Calculated properties

| Crystal | Space group | System | Theory | Remark | EA [eV] |
|---|---|---|---|---|---|
| (100) NaAlSe2 surface | I4/mcm | film thickness 3.8 Å | r2SCAN+D3(BJ)-ATM | - | 2.74 |
| (100) ZrTiAs2Te2 surface | Imm2 | film thickness 3.6 Å | HISS | - | 4.27 |
| (010) Pb3S2Se surface | C2/c | film thickness 12.7 Å | sX-LDA | - | 3.69 |
| OsTe2 (osmium ditelluride) | - | (010)-oriented film, thickness ~13 Å, Se replacing the outermost Te atoms | optB88-vdW | - | 4.77 |
| Bi5SbS3Te6 | - | 2D form | r2SCAN+D3(BJ)-ATM | doubtful | 4.44 |
| Ge2SnF8 | C2/m | sheet, 3 layers | HSE06 | - | 3.04 |
| (110) Sr2Zr3O8 surface | C2/m | film thickness 5.6 Å | r2SCAN | - | 1.66 |
| (010) Cd4HgS3Se2 surface | Imm2 | film thickness 10.5 Å | HSEsol | - | 4.48 |